Calculated properties

According to r2SCAN+SOC, orthorhombic Co2LaSi in Cmcm has a magnetocrystalline anisotropy constant of 0.71 MJ/m³ and a MCA energy of 0.15 meV per magnetic atom.
At the r²SCAN level, hexagonal Au4Hf3Si2 in P-62m shows a (Vxx − Vyy)/Vzz at the Hf site of 0.98 and an EFG tensor eigenvalue Vzz for Si of -1.47 ×10²¹ V/m².
According to r2SCAN+SOC, LiTaO2 in P63/mmc has an a-axis electrical conductivity per relaxation time σ/τ of the undoped material at 900 K of 7e-05 ×10¹⁸ per Ω m s.
At the GW (G0W0@r2SCAN) level, stannite SnBeCu2S4 shows a calculated minimum direct energy gap of 1.10 eV, a calculated band gap including spin-orbit coupling of 1.09 eV and a calculated direct band gap with SOC of 1.09 eV.
At the r2SCAN+SOC level, orthorhombic Cu2Pd3Fe in Cmmm shows an orbital moment of Fe for c-axis magnetisation of 0.056 μ_B and a m_orb(Fe) for M ∥ a of 0.046 μ_B.
According to r²SCAN, tetragonal Pt2TbGe2 in P4/nmm has a hyperbolic spectral bandwidth Δ(ħω) of 0.00 eV.
At the r2SCAN+SOC level, V4AsPN2 in P-6m2 shows a magnetocrystalline anisotropy constant of -0.23 MJ/m³ and a MCA energy of -0.033 meV per magnetic atom.
According to r2SCAN+rVV10, rhombohedral HoTl2KCl6 in R-3 (remark: 4f levels left out) has a calculated band gap including spin-orbit coupling of 4.16 eV and a calculated direct band gap with SOC of 4.16 eV.
According to r²SCAN, CuHg2BS4 in I-4 has a square root of the per-axis mean-square displacement (MSD) of Cu at 0 K of 0.053 Å, a square root of the per-axis mean-square displacement (MSD) of Hg at 0 K of 0.044 Å, a square root of the per-axis mean-square displacement (MSD) of B at 0 K of 0.060 Å and a square root of the per-axis mean-square displacement (MSD) of S at 0 K of 0.049 Å.
According to r2SCAN+rVV10 shifted to the HSE06 gap, K2Ge3Te5 in C2/m has a calculated E_onset − Eg of 0.13 eV and a lowest photon energy with direct absorption coefficient α_dir ≥ 10 μm⁻¹ of 1.27 eV.
At the HSE06+SOC level, conduction electrons in rhombohedral ScLaBa3S6 in R-3c shows a Seebeck coefficient S at T = 900 K and doping concentration 1e+21 cm⁻³ of -125 uV/K.
At the r2SCAN with HSE06 band edges level, lithium substituting for magnesium (Li_Mg) in monoclinic VMgBiO5 in P2_1/c (in the growth that favours it most) shows a ΔHf (EF = E_VBM + Eg/2) of 0.59 eV.
At the r2SCAN with HSE06 band edges level, magnesium substituting for scandium (Mg_Sc) in monoclinic Ba2Sc2B4O11 in C2/c (site 4a at 0 0 0, in the growth that favours it most) (remark: further charges may be stable) shows a ΔHf (EF = E_VBM + Eg/2) of -0.24 eV.
At the r2SCAN+rVV10 level, rhombohedral Ga4CdSb4S in R3m shows an rms thermal displacement of S atoms parallel to c at 298 K of 0.104 Å and a √⟨u_⊥c²⟩ of S at 298 K of 0.113 Å.
At the r2SCAN+SOC level, holes in Ca3Si2O7 in P21/c shows a peak τ-scaled power factor σS²/τ at 900 K of 9.0 ×10¹⁰ W/(m K² s).
At the r²SCAN level, the Mössbauer hyperfine parameters of 193Ir in monoclinic IrP4 in P2_1/c shows a quadrupolar splitting for Ir of 2.24 mm/s, an EFG tensor eigenvalue Vzz for Ir of 13.7 ×10²¹ V/m² and a (Vxx − Vyy)/Vzz at the Ir site of 0.60.